the reaction Ti(N(CH3)2)3(Cp)* → Ti(cyclo[CCHCHCHCH])(N(CH3)2)3* + H* on Al-terminated Al3Ti(110) was studied in harmonic transition-state theory on r2SCAN+rVV10//rev-vdW-DF2 (remark: the same calculation in rev-vdW-DF2 missed its lab check on barriers), where its log10 of the forward rate constant in s⁻¹ (200 °C) equals 2.2, its log10 of the forward rate constant in s⁻¹ (300 °C) equals 4.0, its log10 of the forward rate constant in s⁻¹ (400 °C) equals 5.3, its log10 of the backward rate constant in s⁻¹ (300 °C, per site at unit coverages) equals 3.4 and its log10 of the reaction probability per collision from the gas (300 °C) equals -6.5.
Within a collision-limit estimate on ωB97M(2)//PBE0-D3(BJ), the gas-phase reaction [NbBr5]2 → 2 NbBr5 (remark: not checked against measurements) is found to have a log10 of an upper bound on the high-pressure rate constant in s⁻¹ (200 °C) of 11.8.
Within r2SCAN, an O atom (bonded to 2 In and 2 Zn; 2.75 Å from the defect) at an O vacancy holding one H (charge +1; as H on metal; the missing O was bonded to 3 In; nearest metals In at 1.9 Å, In at 2.2 Å, In at 2.3 Å, Ga at 2.9 Å and Ga at 3.5 Å) in amorphous InGaZnO<sub>4</sub> generated with a cooling rate of 3 K/ps (remark: such values missed their lab check; a learned potential made the glass) is found to have a quadrupole coupling C_Q of ¹⁷O of 3.84 MHz and a field-gradient asymmetry η of 0.31.
atomic F adsorbed on Si(100)-(2×1), with one F on each dimer atom (coverage 0.85 per nm²) was studied in r2SCAN+rVV10 (remark: a bond of the surface opens; some Bader basins are ill defined), where its net Bader charge on the adsorbate equals -0.88 e.
Within r2SCAN+rVV10, a substrate-free HfO<sub>2</sub> film with a thickness of 6 cation layers, cut parallel to the (001) plane of the polar Pca21 crystal (polar direction c, 1×2 lateral cell, positive face capped with 2 OH⁻ and negative face with 2 H⁺, 2 In atoms on the Hf sublattice and 1 vacant O site per 52 Å² cell, dopants confined to the outermost cation layer of the negative-polarity face) (remark: this method missed its lab check) is found to have a segregation energy from the film's middle (negative if favorable) of -0.441 eV per In.
an isolated O adatom on free-standing single-layer antimonene (β phase) was studied in r2SCAN+rVV10 (remark: depends on the cell's size; not checked against measurements), where its formation energy when neutral (from O2 gas) equals -1.41 eV.
Within transition-state theory on optB88-vdW//r2SCAN+rVV10, MoCl5 adsorbed on a full inhibitor layer of aniline (bound by aniline + OH* → C6H6N* + H2O; 2.7 per nm²), less one molecule per cell, on amorphous MoO<sub>3</sub>, OH coverage 4.1 nm⁻² (native MoOx model) (1.46 nm² supercell) (remark: not checked against measurements; one patch of a glass that a learned potential made; with estimated vibrations) is found to have a Arrhenius activation energy of molecular desorption (400 °C) of 1.76 eV, a log10 of the rate constant of molecular desorption in s⁻¹ (250 °C) of 0.4, a log10 of the rate constant of molecular desorption in s⁻¹ (400 °C) of 4.2 and a log10 of the rate constant of molecular desorption in s⁻¹ (550 °C) of 6.6.
The complex formed by Ge at the Y position and N at the O position (Ge<sub>Y</sub>–N<sub>O</sub>) in bixbyite Y<sub>2</sub>O<sub>3</sub> (charge +4, C1 symmetry, local vibrational mode: the 4th highest of 4 found about its light atoms) was studied in r2SCAN (remark: may lie within the host's longitudinal optical band), where its share of the mode's kinetic energy (on the defect's N) equals 0.69, its share of the mode's kinetic energy (on an O 1.48 Å from the defect's N) equals 0.10, its share of the mode's kinetic energy (on a Ge 1.89 Å from the defect's N) equals 0.07, its share of the mode's kinetic energy (on an O 1.45 Å from the defect's N) equals 0.03 and its angle of the motion from a ⟨110⟩ direction (for the defect's N) equals 12 degrees.
Within r2SCAN, one N atom replacing one O atom in amorphous In-Zn oxide (In:Zn atomic ratio 1:1) (net defect charge 0, nitrogen forming bonds of 1.89 and 1.97 Å to zinc and 2.09 Å to indium) (remark: a learned potential made the glass) is found to have a Bader charge of that N of -1.07 e.
gaseous TiCl4(OMe2) (name: tetrachloro(dimethyl ether)titanium) was studied in r2SCAN-D4//ωB97X-D3(BJ) (remark: not checked against measurements), where its vertical ionization energy equals 10.04 eV, its adiabatic ionization energy equals 9.48 eV, its vertical electron affinity equals 1.76 eV, its adiabatic electron affinity equals 2.29 eV and its anion vertical detachment energy equals 2.59 eV.
the gas-phase silylation WOF4 + SiH4 → WO(SiH3)F3 + HF was studied in ωB97M-V//ωB97X-D3(BJ) (remark: not checked against measurements), where its reaction enthalpy at 298 K equals 126.6 kJ/mol, its Gibbs energy of reaction at 100 °C and 1 bar equals 119.0 kJ/mol, its Gibbs energy of reaction at 200 °C and 1 bar equals 116.8 kJ/mol, its Gibbs energy of reaction at 300 °C and 1 bar equals 114.4 kJ/mol and its Gibbs energy of reaction at 400 °C and 1 bar equals 111.9 kJ/mol.
Within B2GP-PLYP-D3(BJ)//ωB97X-D3(BJ), gaseous IrF2(OH)⁺ (doublet, cation of: difluoro(hydroxo)iridium) is found to have an electronic energy of the quartet relative to the doublet of 0.37 eV.